First-principles data

TaLi7O6 [R3], (0001) biaxial strain, ε∥ = +2.4%, ε⊥ = 0; DFT-PBEsol (remark: without LO-TO splitting); top zone-centre optical mode 712 cm⁻¹
Nb3Ru [Fm-3m]; r2SCAN+SOC; mean atomic volume 16.6 Å^3/atom
ZnCdMg2Se4 [P-4m2], (110) biaxial strain, ε∥ = +2%, ε⊥ = 0; DFT-r2SCAN; softest optical mode frequency at q = 0 (negative if unstable) 45.29 cm⁻¹; mean high-frequency relative permittivity 5.232; orientationally averaged refractive index in the long-wavelength limit 2.287
AlGa3Ba [I4mm]; OFR2; ΔHf -0.45 eV atom⁻¹
WMoPt4 [P4/mmm]; SevenNet-l3i5 (machine-learned potential); mean atomic volume 15.7 Å^3/atom
Zn2PdHf [F-43m]; DFT-r2SCAN; average DOS within approximately ±0.2 eV of the Fermi level 0.376 states/eV per atom; average vF 5.192 10⁵ m/s
RhKS2 [R-3m]; PET-MAD-S 1.6 (machine-learned potential); ΔHf -0.99 eV atom⁻¹
MoTiSSe3 [P3m1]; HSE06+D3(BJ) (remark: without LO-TO splitting); top zone-centre optical mode 424 cm⁻¹
AlTi3N4 [Pm-3m]; DFT-r2SCAN; crystal density 5.056 g/cm³; mean NN distance 2.103 Å; lattice constant a 4.207 Å; average distance between Al and its 6 nearest neighbours 2.103 Å; average distance between Ti and its 6 nearest neighbours 2.103 Å
Zn4Mg2S2Te3Se [C2]; DFT (LDA); electron effective mass m* 0.13 mₑ
Ga2AlLa [P-3m1]; PET-MAD-S 1.6 (machine-learned potential) (remark: doubtful: the cell is unstable against strain in DFT); elastic tensor component C11 118.6 GPa; elastic tensor component C12 34.54 GPa; elastic tensor component C13 46.82 GPa; elastic tensor component C33 116.3 GPa; elastic tensor component C44 -426.8 GPa
TiHfC [Fmmm]; DFT-HSE06; average DOS within approximately ±0.2 eV of the Fermi level 0.311 states/eV per atom
Ga3ZnY4 [P4/mmm]; DFT-PBEsol (remark: without LO-TO splitting); top zone-centre optical mode 215 cm⁻¹
Mg5O2Te3 [I-4m2]; HISS (remark: without LO-TO splitting); top zone-centre optical mode 483 cm⁻¹
VMoC [I-42d]; DFT-PBEsol; mean atomic volume 11.7 Å^3/atom
Sc4Sb3Se [Pm-3m]; DFT-PBEsol; Hill-averaged Poisson ratio 0.265; polycrystalline longitudinal elastic wave velocity vl 4.873 km s⁻¹; aggregate shear-wave velocity VS 2.754 km s⁻¹; Debye temperature (elastic) 318.8 K